We ran DFT (PBE) on Cu2FCl in P4/mmm (at 8 GPa) (remark: doubtful) and found that its density of states within about 0.2 eV of the Fermi energy is 0.041 states/eV per atom.